S for Si in the film (site 8, with 5 Ti and 3 Si as neighbours) at a contact of amorphous Ti0.50Si0.50 on Si, wide sample 9; r²SCAN; volume added by the dopant 8.31 Å³; energy left once the dopant is taken out 0.32 eV; volume change left once the dopant is taken out, in size 4.1 Å³
Se for Si in plane 3 (site 1, with 4 Si as neighbours) at a contact of amorphous Ti0.50Si0.50 on Si, wide sample 7; HSE06 + SOC (remark: the film changed); segregation energy from the bulk -1.78 eV; shift of the electron barrier -0.187 eV